{"compound": "rock-salt TiN", "space_group": "Fm-3m", "system": "neutral C interstitial, 32-atom cell, N-rich", "method": "PET-OMAD-S (machine-learned potential)", "defect formation energy [eV]": 5.77}
{"compound": "TiSnS3Se", "space_group": "P3m1", "system": "Te substituting for Se, 1 in 4", "method": "DFT-LDA", "remark": "doubtful: it includes the strain energy of another functional's geometry", "substitutional energy [eV]": 0.48}